Simulation summary

Crystal  Space group  Theory  Result
tetragonal Nb-Fe-Rh compound NbFeRh$_6$  P4/mmm  r²SCAN  width of hyperbolic range 0.00 eV; mean interband ε2 from 800 to 2500 nm 63
triclinic C$_{11}$H$_{11}$N$_5$O$_4$  P-1  r2SCAN+rVV10  calculated least direct gap 2.71 eV
orthorhombic Hf-Rh compound Hf$_3$Rh$_5$  Pbam  r²SCAN  unscreened plasma energy of free electrons 3.04 eV; least unscreened plasma energy over polarisations 2.81 eV; lowest plasmon 12.17 eV; sunlight absorbed by an opaque piece 44 %; daylight through a 10 nm film 21 %; width of hyperbolic range 0.00 eV
TiRhIrIn  I-4m2  r²SCAN  interband ε2 (3 eV) 25; interband ε2 (5 eV) 9.0